Q: What does DFT-HSE06 give for Cd2Hg2Zn4Se5S3 [No. 6] (remark: doubtful: it includes the strain energy of another functional's geometry)?
A: The energy relative to the composition-weighted average of CdHgZn2S4 and CdHgZn2Se4 in their R3m forms is 8.364 meV per atom.